Simulation summary

compound	symmetry	case	method	remark	result
interstitial O in amorphous InGaZnO4 of low density (5.53 g/cm³)	-	at a site where it rests at charge 0 as a peroxide ion, with O bonded to Zn at 2.06 Å, Ga at 2.28 Å, In at 2.38 Å, and O bonded to Zn at 2.01 Å, In at 2.19 Å	DD-PBE0	a learned potential made the glass; not checked against measurements, and a related check on crystals missed; a single hole may be bound too weakly; one site in one model	transition level below conduction band (0/-1) 1.36 eV; transition level below conduction band (-1/-2) 1.33 eV; transition level above valence band (0/-1) 2.42 eV; transition level above valence band (-1/-2) 2.44 eV
interstitial H in amorphous In-Mg oxide (In:Mg = 5:1)	-	mean over samples	HISS	a learned potential made the glass; not checked against measurements; some of its traps are shallow in r2SCAN, and may ionise in a larger cell	transition level below conduction band (+1/-1, between each charge's most stable site) -0.67 eV
interstitial O2 in amorphous Ga-Zn-O (Ga:Zn = 1:1)	-	located by a void, where at net charge 0 it sits as triplet molecular O2, one end forming a 2.36 Å Zn–O bond and the other O free of metal bonds	HISS	a learned potential made the glass; not checked against measurements, and a related check on crystals missed; one site in one model	transition level below conduction band (0/-2) 1.37 eV; transition level below conduction band (0/-1) 1.49 eV; transition level below conduction band (-1/-2) 1.25 eV
V_O defect in amorphous SnO2	-	mean value over the sites	DD-PBE0	a learned potential made the glass; not checked against measurements; some of its traps are shallow in r2SCAN, and may ionise in a larger cell; at some sites another trap is over 1 eV lower	transition level below conduction band (+2/0) -0.43 eV; transition level below conduction band (+2/0, after any downhill hop at each charge) -0.53 eV; transition level below conduction band (+2/0, with both charges kept at one site) -0.11 eV
interstitial oxygen in amorphous gallium zinc oxide (Ga:Zn = 5:1)	-	where the defect of charge 0 is a peroxide species, each O coordinated to Ga and Zn, the first at 1.98 and 2.02 Å, the second at 1.89 and 2.06 Å, respectively	HISS	a learned potential made the glass; not checked against measurements, and a related check on crystals missed; a single hole may be bound too weakly; one site in one model	transition level below conduction band (-1/-2) 2.51 eV; transition level above valence band (-1/-2) 1.93 eV
interstitial oxygen in amorphous indium gallium oxide (In:Ga = 1:5)	-	at a site where it relaxes in charge state 0 to a peroxide ion, with O–Ga bonds of 1.97 and 2.01 Å on one O and 1.92 and 2.02 Å on the other	HISS	a learned potential made the glass; not checked against measurements, and a related check on crystals missed; a single hole may be bound too weakly; one site in one model; includes a lasting rearrangement of the glass; a lower form of another sort isn't counted	transition level below conduction band (-1/-2) 3.10 eV; transition level above valence band (-1/-2) 0.94 eV
interstitial hydrogen in amorphous tin zinc oxide (Sn:Zn = 1:1)	-	155-atom cell, configuration 2	HSE06 (relaxed in HSE06)	a learned potential made the glass; not checked against measurements; the RPA puts such levels lower in energy; corrected for the glass's own relaxation	transition level below conduction band (+1/-1, between each charge's most stable site, counting only the hydride at -1) -0.89 eV
an O vacancy holding one H in amorphous Al-Sn-Zn oxide (Al:Sn:Zn = 1:2:4)	-	mean over sites	HSE06 (relaxed in HSE06)	a learned potential made the glass; not checked against measurements; the RPA puts such levels lower in energy; some of its traps are shallow in r2SCAN, and may ionise in a larger cell; at some sites another trap is over 1 eV lower	transition level below conduction band (+1/-1) -0.38 eV; transition level below conduction band (+1/-1, after any downhill hop at each charge) -0.41 eV
H_O in a-InSbO (In:Sb = 5:1)	-	mean value over the sites	HISS	a learned potential made the glass; not checked against measurements; some of its traps are shallow in r2SCAN, and may ionise in a larger cell	transition level below conduction band (+1/-1) -0.46 eV; transition level below conduction band (+1/-1, after any downhill hop at each charge) -0.76 eV
an O vacancy in amorphous In-W-Zn oxide (In:W:Zn = 3:1:2)	-	mean over sites	DD-PBE0	a learned potential made the glass; not checked against measurements; single trapped electrons weren't searched, and may be lower in hybrids; at some sites another trap is over 1 eV lower	transition level below conduction band (+2/0, with both charges kept at one site) 0.80 eV
a-In-Ga-Sn-O (In:Ga:Sn = 1:1:1) containing an H_i defect	-	mean value over the sites	HSE06	a learned potential made the glass; not checked against measurements; the RPA puts such levels lower in energy	transition level below conduction band (+1/-1, counting only the hydride at -1) -1.22 eV
ferroelectric LiNbO3	R3c	Al on Li's site	DD-RSH-CAM	-	transition level below conduction band (+2/+1) 1.02 eV
interstitial hydrogen in amorphous indium hafnium oxide (In:Hf = 5:1)	-	155-atom cell, configuration 6	HSE06	a learned potential made the glass; not checked against measurements; the RPA puts such levels lower in energy	transition level below conduction band (+1/-1, between each charge's most stable site, counting only the hydride at -1) -1.14 eV; transition level below conduction band (+1/-1, between each charge's most stable site) -0.77 eV
amorphous gallium zinc oxide (2:1 Ga:Zn) with one O replaced by N	-	on a threefold-coordinated O site with Ga (1.83, 1.84 Å) and Zn (2.02 Å) neighbors in the pristine host	r2SCAN	a learned potential made the glass; not checked against measurements, and a related check on crystals missed; the RPA puts such levels lower in energy; one site in one model	transition level below conduction band (+1/-1) 1.11 eV
interstitial hydrogen in amorphous indium tin oxide (In:Sn = 5:1)	-	155-atom cell, configuration 1	r2SCAN	a learned potential made the glass; not checked against measurements; the RPA puts such levels lower in energy	transition level below conduction band (+1/-1, between each charge's most stable site, counting only the hydride at -1) -1.65 eV
amorphous indium zinc oxide (1:5 In:Zn) with one O replaced by Cl	-	O site originally coordinated by four Zn atoms at 1.96, 1.99, 2.01 and 2.09 Å	r2SCAN	a learned potential made the glass; not checked against measurements; one site in one model; one of its charges may have a lower form; the ion has left its site, so it's more like an interstitial near a neutral vacancy; in a larger cell the conduction band may take its electrons; includes a lasting rearrangement of the glass	transition level below conduction band (+1/-1) -1.43 eV